crystal; method; remark; 0 K dissociation energy [eV]
the gas-phase dissociation Pt(CO)2(NH3)⁺ → Pt(CO)2⁺ + NH3; ωB97M-V//ωB97X-D3(BJ); not checked against measurements; 1.86